r2SCAN+SOC predicts that Sc₂RuCd₂ intermetallic (I4/mmm) has an E_form of -0.47 eV atom⁻¹.

PBEsol predicts that lanthanum gold selenide (LaAuSe₂) (Pnnm) has a volume of 27.3 Å^3/atom.

r2SCAN+SOC gives Nb7Pt (I4/mmm) a near-Fermi-level density of states (DOS, window half-width ≈ 0.2 eV) of 0.730 states/eV per atom.

r2SCAN gives indium gallium zinc oxide (InGaZnO₄) (R3m) (-4.5% strain along [112̄0], no Poisson relaxation) an ε(0) of 9.8.

LDA gives MnCoZn₄ intermetallic (P4/mmm) a near-Fermi-level density of states (DOS, window half-width ≈ 0.2 eV) of 0.568 states/eV per atom, a degree of spin polarisation around E_F of -18.51 % and a largest atomic spin magnetic moment of 2.460 μ_B.

HSE06 predicts that Ba4Pd4Te3Se (Imm2) (+2% biaxial strain in the (010) plane) has a volume of 29.1 Å^3/atom.

SCAN predicts that TiCu₂Ga intermetallic (Fm3̄m) has a theoretical energy band gap of 0.00 eV.

PBEsol gives TiInSn intermetallic (Cmcm) (remark: without LO-TO splitting) a maximum zone-center phonon frequency (no LO-TO splitting) of 235 1/cm.